Simulation summary

When fluorine interstitial near the heterointerface of an amorphous SiO₂ film on amorphous InGaZnO₄ (d = 1.7 Å into a-InGaZnO₄ (interface 2), coordination 1 Ga + 1 Zn for charge +1 and 1 In + 1 Zn for charge -1) is calculated with HISS (remark: one site in one model; shallow levels aren't counted; includes a wider rearrangement of the stack; the defect moves or rebonds away from this site; its depth differs with its charge), the stable charge with the Fermi level at the VBM of amorphous InGaZnO4 is 1 e and the stable charge with the Fermi level at the CBM of amorphous InGaZnO4 is -1 e.
We ran HSE06 on an O vacancy with extra NH, near the a-Al₂O₃/a-InGaZnO₄ interface (at a depth of 0.4 Å in amorphous Al₂O₃ from interface 2) (remark: one site in one model; shallow levels aren't counted; the passivant doesn't stay bonded at the defect; includes a wider rearrangement of the stack; a more oxidized form may be more stable; a charge that is stable in HSE06 wasn't tried in r2SCAN) and found that its stable charge with the Fermi level at the VBM of amorphous InGaZnO4 is 6 e.